First-principles data

According to ωB97M-V//r²SCAN+rVV10, the reaction O-[C8H11O2Si]* + MoO2Cl2 → O-MoOCl2(O[C8H11O2Si])* at a full inhibitor layer of trimethoxy(phenyl)silane (bound by SiPh(OMe)3 + H* → SiC8H11O2* + CH4O; 2.1 per nm²) on amorphous SiO2 with 4.1 OH per nm² (1.45 nm² cell) (remark: not checked against measurements; one patch of a glass that a learned potential made; the slab has a lower form) has a transition-state energy (relative to the separated reactants) of 0.77 eV, an activation barrier (from the adsorbed state) of 1.57 eV and a reaction energy (from the separated reactants to the adsorbed products) of -0.58 eV.